First-principles data

cubic Sr₂AlNbO₆ (strontium aluminum niobate) (Fm-3m), substitutional Bi impurity at the Nb site, 1 out of 4 | PBEsol | energy of substitution: 7.8 eV
VPtS4 (C2/m), sheet, 2 layers | r2SCAN+rVV10 | electronic DOS in a window of about ±0.2 eV centered on the Fermi energy: 0.226 states/eV per atom | spin polarization around the Fermi energy: 59.11 % | largest single-site spin moment (m_max): 1.134 μB
orthorhombic Rb₄Au₂SbBi (Amm2), substitutional Mn impurity at the Au site, 1 out of 8 | PBEsol | total spin magnetic moment of the cell: 4 μB | largest single-site spin moment (m_max): 3.854 μB
Cu2SiS3 (Imm2), (100) surface, 10.9 Å film | r2SCAN+D4 | ionization energy: 5.4 eV
Mg3BN3 (P63/mmc), Sr substituting for Mg (3-fold site), 1 in 24 | SCAN0 | calculated largest eigenvalue gap in the neighborhood of the Fermi level: 2.120 eV | calculated HOMO-LUMO gap: 2.120 eV
β-strontium orthosilicate, substitutional Ru impurity at the Sr site (17-fold site), 1 out of 8 | BLYP (remark: doubtful: the run may have ended in a false, metastable or unconverged electronic or spin state) | calculated largest eigenvalue gap in the neighborhood of the Fermi level: 1.421 eV | calculated HOMO-LUMO gap: 0.145 eV
orthorhombic AgHgSBr (Pmma), substitutional Au impurity at the Hg site (site 1 of 2), 25% Au doping | optB88-vdW | calculated largest eigenvalue gap in the neighborhood of the Fermi level: 1.148 eV | calculated HOMO-LUMO gap: 0.000 eV
cubic Ga₃PtAg₁₂ (Im-3m) | PBEsol | average volume per atom: 16 Å^3/atom